Computed values

Calculations on a 2D sheet of SnNb2S6 (C2/m) (2-layer stack) with PBE+D3(BJ) yield a near-Fermi-level density of states (DOS, window half-width ≈ 0.2 eV) of 0.238 states/eV per atom.